{"formula": "Al6CuNi3Ru2", "sg": "P4mm", "xc": "r²SCAN", "cell length a [Å]": 2.951, "c [Å]": 17.20}
{"formula": "CuFeSb", "sg": "R3m", "case": "cobalt substituting for copper (8-fold site), 1 out of 8", "xc": "r²SCAN", "remark": "doubtful", "net spin magnetic moment per cell [Bohr magnetons]": 24.07}
{"formula": "SrNi2Si", "sg": "Pmmn", "case": "(100) surface, 6.0 Å film", "xc": "GGA-PBEsol", "work function Φ [eV]": 3.5}
{"formula": "TiCl2 (titanium dichloride)", "sg": "Fmm2", "case": "2D form, layer count 3", "xc": "LDA", "ionization potential (IP) [eV]": 4.4}
{"formula": "SSbSc2", "sg": "R-3m", "case": "tellurium substituting for sulfur, 1 out of 7", "xc": "r²SCAN", "substitutional energy [eV]": 1.6}
{"formula": "Au5Cu6Pt", "sg": "Immm", "case": "(001) surface, d_slab = 5.9 Å", "xc": "HSE", "computed electronic band gap [eV]": 0.0}
{"formula": "Cu5NiSe8", "sg": "F-43m", "xc": "GGA-PBEsol", "enthalpy of formation [eV atom⁻¹]": -0.1}
{"formula": "NiO4Ta", "sg": "I4_1md", "case": "(110) surface, d_slab = 4.6 Å", "xc": "SOGGA", "net magnetization [μ_B/atom]": 0.2}
{"formula": "Mn2NiO16PtS4", "sg": "C2/m", "xc": "LDA+U", "net magnetization [μ_B/atom]": 0.4}
{"formula": "TaAuAg", "sg": "P4/nmm", "case": "(110) surface, 6.0 Å film", "xc": "PET-MAD-S 1.6 (machine-learned potential)", "E_surf [J/m^2]": 1.7}
{"formula": "Cu8Pd", "sg": "I4/mmm", "xc": "GGA-PBEsol", "electronic DOS in a window of about ±0.4 eV centered on the Fermi energy [states/eV per atom]": 0.299}
{"formula": "CoGa3Hf3", "sg": "C2/m", "xc": "r²SCAN", "cell length a [Å]": 9.882, "length of lattice vector b [Å]": 3.917, "c [Å]": 13.12, "ρ [g/cm3]": 11.12, "average nearest-neighbour interatomic distance [Å]": 2.548, "∠(a, c) of the conventional cell [deg]": 109.1}